α-quartz GeO$_2$ (No. 152), Al$_{\mathrm{Ge}}$–V$_{\mathrm{O}}$ complex, charge 0, spin 1/2, about C1 symmetry, nucleus: O with 2 Ge at 1.74 Å, 4.43 Å from the atom with the most spin
functional: r²SCAN on HSE06 geometries
remark: in a test radical the isotropic part was over 25% off the all-electron value
isotropic ¹⁷O hyperfine constant A$_{iso}$: -9.24 MHz
¹⁷O dipolar hyperfine coupling T (A∥ = a$_{iso}$ + 2T): -1.18 MHz